According to transition-state theory with Eckart tunneling on PW6B95-D3(BJ)//ωB97X-D3(BJ), the ligand-exchange pathway from MoF6 + SiH2I2 to MoF5I + SiH2FI in the gas phase (remark: not checked against measurements) has a log10 of the rate constant in cm³ molecule⁻¹ s⁻¹ (100 °C, high-pressure limit) of -26.2, a log10 of the rate constant in cm³ molecule⁻¹ s⁻¹ (200 °C, high-pressure limit) of -23.8, a log10 of the rate constant in cm³ molecule⁻¹ s⁻¹ (300 °C, high-pressure limit) of -22.2 and a log10 of the rate constant in cm³ molecule⁻¹ s⁻¹ (400 °C, high-pressure limit) of -21.1.